Calculated properties

r2SCAN+D4 run on cubic ordered KI0.25Cl0.75 [Pm-3m] finished: bulk modulus = 17 GPa
AM05 run on body-centered tetragonal In, at 0.5 GPa finished: resistivity times mean free path, ρλ (in the basal plane) = 6.606 10⁻¹⁶ Ω m², resistivity times mean free path, ρλ (along c) = 7.438 10⁻¹⁶ Ω m²
DFT-PBE run on rock-salt HfC [Fm-3m] finished: volume = 12.6 Å³/atom
DFT-PBEsol run on trigonal ScCuS2 [P3m1] finished: bulk modulus = 97 GPa